Q: What does harmonic transition-state theory on rev-vdW-DF2 give for MoF₅(a) → MoF₄(a) + F(a) on Si-terminated Mo₃Si(110) predosed to a coverage of 14.8 H atoms/nm² (slab cell with a surface area of 1.35 nm²) (remark: this method missed its lab check on clean surfaces' barriers; the layer rearranges into a higher form than its reference, and a lower one may exist; may be too fast, as any rise to the separated fragments isn't counted; further bonds break past the saddle)?
A: The log10(sr) at 300 °C, with sr the reactive sticking coefficient without blocking by the layer is 0.0.

Q: What does r²SCAN on HSE06 geometries give for P_{Si}–La_{Hf} in zircon-type hafnium(IV) silicate (charge -1, spin 1/2, about C1 symmetry, nucleus: O with 1 P at 1.68 Å and 2 Hf at 2.11 to 2.18 Å, 1.68 Å from the atom with the most spin) (remark: this charge is never the stable one; in a test radical the isotropic part was over 25% off the all-electron value)?
A: The ¹⁷O Fermi contact term is -134 MHz and the ¹⁷O anisotropic HFCC A_aniso (A∥ = A_iso + 2A_aniso) is -24.7 MHz.

Q: What does harmonic transition-state theory on optB88-vdW//rev-vdW-DF2 give for SiH₂N(CH₃)₂* → N(CH₃)₂* + SiH₂* on Si/Ti-terminated Ti₅Si₃(0001) (remark: the same calculation in rev-vdW-DF2 missed its lab check on barriers; the program warned about an electronic state)?
A: The decadic logarithm of the forward rate coefficient in s⁻¹ at 200 °C is 1.4, the decadic logarithm of the forward rate coefficient in s⁻¹ at 300 °C is 3.5, the decadic logarithm of the forward rate coefficient in s⁻¹ at 400 °C is 5.0 and the log10 of the reverse rate constant in s⁻¹ at 300 °C, per site at unit coverages is 4.5.

Task: estimate the harmonic transition-state theory on RPBE//rev-vdW-DF2 result for (CH₃)₂NNH₂* → CH₃N(CH₂)NH₂* + H* on EtCp-precovered Rh(111) (1.9 EtCp/nm²) (slab cell with a surface area of 1.57 nm²) (remark: may be too fast, as any rise to the separated fragments isn't counted).
Answer: decadic logarithm of the forward rate coefficient in s⁻¹ at 200 °C 3.1, decadic logarithm of the forward rate coefficient in s⁻¹ at 300 °C 4.9 and decadic logarithm of the forward rate coefficient in s⁻¹ at 400 °C 6.1

Task: estimate the ωB97X-D3(BJ) result for gaseous Ti(SiMe3)(OMe)3⁺ (doublet, rearranged, cation of: trimethoxo(trimethylsilyl)titanium).
Answer: q_Hirshfeld(Ti) 0.60 e and Hirshfeld spin on Ti 0.93

Q: What does r²SCAN molecular dynamics give for the recoil ejection of AlF(OH) from the surface of OH-terminated a-Al₂O₃, reconstructed, then dosed with HF at 0.9 nm⁻² (16.22 eV center-of-mass recoil of AlF(OH) along the outward normal, with its Al atom 2.05 Å below the highest atom and 2 Al-O bonds to the substrate, cell area 1.11 nm², T = 0 K, one trajectory) (remark: a learned potential made the glass)?
A: The restoring force on the AlF(OH) group at t = 68.78 fs is 2.66 eV/Å, the restoring force on the AlF(OH) group at t = 85.72 fs is 1.39 eV/Å and the restoring force on the AlF(OH) group at t = 103.72 fs is 0.11 eV/Å.

Task: estimate the ωB97X-D3(BJ) result for the saddle point for the gas-phase VOCl₃ + N₂H₄ → VO(NH₂NH)Cl₂ + HCl protonolysis reaction (reaction path with 2S+1 = 1).
Answer: breaking V–Cl bond length 3.52 Å, V–Cl Mayer BO (bond being broken) 0.07, breaking H–N bond length 1.07 Å, H–N Mayer BO (bond being broken) 0.78, d(V–N) of the forming bond 2.01 Å and Mayer's bond order for the nascent vanadium-nitrogen bond 1.30

Q: What does r²SCAN+rVV10 give for polar orthorhombic (Pca21) ZrO2 with Sn on 6.25% of the cation sites (clamped to the polar phase's (111) plane at +2% biaxial strain, in its own lowest orientation, one quasi-random Zr30Sn2O64 cell) (remark: not checked against measurements)?
A: The energy referenced to the polar Pca21 film is 0.0 meV per formula unit.

Task: estimate the r2SCAN meta-GGA result for RuSi (space group Pm-3m) (in tension along [211], other stresses relaxed) (remark: not checked against measurements; in r2SCAN an instability sets in before the peak).
Answer: ε_eng at peak tensile stress 20 %

Q: What does LAK on r²SCAN geometries give for an O atom (bonded to 1 In, 1 Ga and 1 Zn; 3.54 Å from the defect) at interstitial H (charge -1; as a hydroxyl; nearest metals Zn at 2.4 Å, Ga at 2.6 Å, In at 2.7 Å, In at 2.8 Å and Ga at 3.0 Å) in amorphous In-Ga-Zn-O (In:Ga:Zn = 2:3:1) (remark: such values missed their lab check; a learned potential made the glass; it may ionize in a larger cell; metals trap two of the electrons, and in HSE06 such forms are almost never as stable as charge +1)?
A: The ¹⁷O quadrupole coupling C_Q (eQV_zz/h) is 3.58 MHz.

Q: What does RPBE//rev-vdW-DF2 give for SiH₃SiH₂SiH₂(ads) on Si-terminated t-MoSi₂(112) (Cl precoverage = 8.1 nm⁻²) (slab cell with a surface area of 1.24 nm²) (remark: the same calculation in rev-vdW-DF2 missed its lab check on clean surfaces; the surface itself rearranges; the layer rearranges into a higher form than its reference, and a lower one may exist; the layer has a lower arrangement that the search missed; may include a further rebuilding of the surface)?
A: The formation energy with SiH₄(g) and H₂(g) as reference states is 1.69 eV and the adsorption energy difference from the bare surface (positive if weaker) is 1.88 eV.

Task: estimate the DD-r²SCAN result for V_{In}–Mg_{In} in bixbyite diindium trioxide (6-fold O-coordinated In site (mean distance 2.18 Å) and 6-fold O-coordinated In site (mean distance 2.19 Å), total magnetic moment 2 μB for q = 0 and 1 μB for q = -1) (remark: the carrier changes its orbital on the way; one vibration describes it poorly; the host also self-traps holes; from an extrapolated curve; such barriers missed their lab check, and real ones can be far lower).
Answer: classical hole capture barrier at charge -1 from the configuration coordinate diagram 0.03 eV and ΔEb for h⁺ capture (Marcus), initial charge state -1 0.02 eV